Q: What does r2SCAN+rVV10//rev-vdW-DF2 give for the elementary step cyclo[CCCHCH(O)CHCH]* + O* -> cyclo[CCCCHCH(O)CH]* + OH* on the Mo(110) surface (remark: not checked against measurements)?
A: The reaction energy relative to isolated adsorbed species, without coadsorbate interactions is 1.37 eV.

Task: estimate the rev-vdW-DF2 result for *SiHN(CH3)2 → *SiN(CH3)2 + *H on CoSi2(111) (Si-terminated) (remark: not checked against measurements).
Answer: reaction energy relative to isolated adsorbed species, without coadsorbate interactions 0.03 eV

Task: estimate the r2SCAN+rVV10 result for the reaction N (adatom) + Si (top layer) → N (top layer) + Si (adatom) (an adatom's exchange into the top layer) on adsorbate-free Si(001)-(2×1) strained biaxially by −3.0% in the surface plane (surface cell area 2.22 nm²) (remark: not checked against measurements).
Answer: net energy change on reaction, ΔE 0.03 eV

Q: What does optB88-vdW//r2SCAN+rVV10 give for the reaction O-H* + Ru(C6H6)(chd) → O-Ru(chd)(C6H6·H)* (Ru(C6H6)(chd) = (benzene)(1,3-cyclohexadiene)ruthenium) on W native oxide, modeled as a-WO3 with 4.1 OH/nm² (1.46 nm² surface unit cell) (remark: not checked against measurements; one patch of a glass that a learned potential made)?
A: The reaction energy from the separated reactants to the adsorbed products is -1.09 eV.

Q: What does optB88-vdW//rev-vdW-DF2 give for the reaction Si3H8* → SiH3SiHSiH3* + H* on Si-terminated tetragonal MoSi2(112) precovered with 12.1 O per nm² (1.24 nm² cell) (remark: not checked against measurements; the surface itself rearranges; the layer has a lower arrangement that the search missed; may include a further rebuilding of the surface)?
A: The reaction energy relative to isolated adsorbed species, without coadsorbate interactions is -0.24 eV.

Q: What does HSE06-D3(BJ)//r2SCAN+rVV10 give for the reaction [C6H5S]* + Hf(NMe2)4 → NMe2* + [C6H5S]Hf(NMe2)3 (Hf(NMe2)4 = tetrakis(dimethylamido)hafnium) at a full inhibitor layer of benzenethiol (bound by PhSH + OH* → C6H5S* + H2O; 4.2 per nm²) on a-HfO2 slab with 6.7 surface OH per nm² (1.19 nm² surface unit cell) (remark: not checked against measurements; one patch of a glass that a learned potential made)?
A: The reaction energy from the separated reactants to the adsorbed products is -0.66 eV and the ΔEr for non-interacting reactants going to non-interacting products is 0.22 eV.

Q: What does optB88-vdW//rev-vdW-DF2 give for *Al(C2H5)2F → *Al(C2H5)2 + *F on Al3Ta(110) (Al-terminated) (remark: this method puts whole depositions too far uphill)?
A: The reaction energy relative to isolated adsorbed species, without coadsorbate interactions is 0.65 eV.

Task: estimate the rev-vdW-DF2 result for the reaction CH3OH* → CH3* + OH* on Rh(111) precovered with 9.9 CO per nm² (1.01 nm² cell) (remark: not checked against measurements).
Answer: reaction energy relative to isolated adsorbed species, without coadsorbate interactions 0.65 eV

Task: estimate the RPBE//rev-vdW-DF2 result for the surface reaction CH3N(CH2)CH2_ads → CH3N(CH)CH2_ads + H_ads on RhAl(110), Al/Rh termination (remark: not checked against measurements).
Answer: reaction energy relative to isolated adsorbed species, without coadsorbate interactions -0.12 eV

Task: estimate the rev-vdW-DF2//r2SCAN+rVV10 result for the reaction Mo(C6H6)(C6H6·H)* + H2 → MoH(C6H6)(C6H6·H)* + H* (with that H on an atom that held the fragment, and then MoC12H14 leaves to the gas) on amorphous SiO2 with 4.1 OH per nm², carrying the product of O-H* + Mo(C6H6)2 → O-Mo(C6H6)(C6H6·H)* (1.45 nm² surface unit cell) (remark: not checked against measurements; one patch of a glass that a learned potential made; the precursor's own reaction is doubtful; the slab has a lower form).
Answer: reaction energy from the separated reactants to the adsorbed products -0.04 eV, ΔEr for non-interacting reactants going to non-interacting products 1.15 eV and byproduct desorption energy, E_des 1.19 eV

Q: What does optB88-vdW//rev-vdW-DF2 give for SiH2Br* dissociation to SiHBr* + H* over Si-terminated TiSi(210) (lattice constants b < c < a) (remark: not checked against measurements)?
A: The reaction energy relative to isolated adsorbed species, without coadsorbate interactions is 0.14 eV.

Q: What does optB88-vdW//r2SCAN+rVV10 give for the reaction [O]* + Mo(CO)6 → [O]Mo(CO)5* + CO at a full inhibitor layer of CF3COOH (bound by CF3COOH → C2OF3* + O* + ½ H2; 3.4 per nm²), less one molecule per cell, on clean W(110) (1.48 nm² surface unit cell) (remark: not checked against measurements)?
A: The ΔEr for non-interacting reactants going to non-interacting products is -0.06 eV.

Task: estimate the optB88-vdW//rev-vdW-DF2 result for the reaction Ir(cyclo[CH2CHCHCHCHCH])(MeCp)* → Ir(MeCp)* + cyclo[CH2CHCHCHCHCH]* on Ir(111) (remark: this method puts whole depositions too far uphill).
Answer: reaction energy relative to isolated adsorbed species, without coadsorbate interactions -0.82 eV

Task: estimate the optB88-vdW//rev-vdW-DF2 result for the reaction iPr-dad* → CH3CH(CH2)NCHCHNCH(CH3)CH3* + H* on Ni-terminated δ-Ni2Si(100) (axes b < a < c) (iPr-dad: 1,4-diisopropyl-1,4-diazabutadiene) (remark: not checked against measurements).
Answer: reaction energy relative to isolated adsorbed species, without coadsorbate interactions 0.74 eV

Q: What does r2SCAN on r2SCAN+rVV10 geometries give for the reaction Si-O + H2 → Si-H + H-O of one molecule with one Si-O bond in silicon oxycarbide (amorphous, 9 at% C, 0 at% H, model formula Si42C10O64) (for a single site chosen for its low-energy product, bond length 1.68 Å, the Si under attack bound to 3 O and 1 C and the departing O to 2 Si at 125° to that bond) (remark: the same calculation in r2SCAN+rVV10 missed its lab check on reaction energies; the glass is a bond-switching model)?
A: The ΔEr with respect to the isolated gas molecule and the empty glass host (exothermic if < 0) is -0.37 eV.

Q: What does HSE06-D3(BJ)//r2SCAN+rVV10 with a ωB97M-V cluster correction give for the etch step (*Ge)(*GeF)(*Si)SiF + F(g) → (*Ge)(*Si)SiF2 + *GeF• (F• breaking the Si-Ge dimer bond, from the Si side) on Si0.5Ge0.5(100) (2×1) reconstruction with one F on each atom of the dimers (Si site, starting bonds (Å): F 1.59, Si 2.36, Ge 2.39, Ge 2.47, cell 1.22 nm²) (remark: not checked against measurements; one random arrangement of the alloy)?
A: The energy of the product relative to the separated reactants is -4.50 eV.

Q: What does rev-vdW-DF2//r2SCAN+rVV10 give for the reaction SiH2Cl* → SiHCl* + H* (decomposition of an adsorbed fragment; the group's H moves to a surface Ge atom that is bonded to its site, and its Si atom bonds to a surface Ge atom that is bonded to its site) at neighbouring atoms of two dimers in one row (Ge-SiH2Cl and Ge-Cl) on otherwise clean Ge(001)-2×1 (2.56 nm² cell) (remark: not checked against measurements)?
A: The reaction energy to the product at the most stable site found is -0.02 eV.

Task: estimate the rev-vdW-DF2 result for the reaction CCN* → CN* + C* on Al-terminated Al3Ti(110) (remark: not checked against measurements).
Answer: reaction energy relative to isolated adsorbed species, without coadsorbate interactions 1.23 eV

Task: estimate the rev-vdW-DF2//r2SCAN+rVV10 result for the reaction O-[C3H9Si]* + MoCp2H2 → O-MoH(C5H5)2* + [C3H9Si]H (MoCp2H2 = bis(cyclopentadienyl)dihydridomolybdenum) at a full inhibitor layer of (dimethylamino)trimethylsilane (bound by SiMe3(NMe2) + H* → SiC3H9* + C2H7N; 2.7 per nm²), less one molecule per cell, on a-Al2O3 slab with 7.2 surface OH per nm² (1.11 nm² surface unit cell) (remark: not checked against measurements; one patch of a glass that a learned potential made; the slab has a lower form).
Answer: reaction energy from the separated reactants to the adsorbed products 1.49 eV and ΔEr for non-interacting reactants going to non-interacting products 1.36 eV

Q: What does rev-vdW-DF2 give for the dissociation of adsorbed CH3C(C)C(CH3)CHO into adsorbed CH3C(C)C(CH3)CO and H on Ru(10-15) (remark: not checked against measurements)?
A: The reaction energy relative to isolated adsorbed species, without coadsorbate interactions is -0.44 eV.

Task: estimate the rev-vdW-DF2 result for the step in which adsorbed CH2C(CH2)O and adsorbed O react to give adsorbed CH2C(CH)O and adsorbed OH on Cu(111) (remark: not checked against measurements).
Answer: reaction energy relative to isolated adsorbed species, without coadsorbate interactions 0.49 eV

Task: estimate the r2SCAN+rVV10//rev-vdW-DF2 result for the elementary step COOH* + * → CO* + OH* on Si-terminated TaSi2(10-12) (remark: not checked against measurements).
Answer: reaction energy relative to isolated adsorbed species, without coadsorbate interactions -0.95 eV

Task: estimate the rev-vdW-DF2 result for the surface reaction CH2NH_ads → CH2N_ads + H_ads on IrAl(110), Al/Ir termination (remark: not checked against measurements).
Answer: reaction energy relative to isolated adsorbed species, without coadsorbate interactions -0.32 eV

Task: estimate the optB88-vdW//rev-vdW-DF2 result for splitting of Al(CH3)2* into Al(CH3)* + CH3* on the mixed aluminum/scandium-terminated Al3Sc(111) surface (remark: this method puts whole depositions too far uphill).
Answer: reaction energy relative to isolated adsorbed species, without coadsorbate interactions 0.08 eV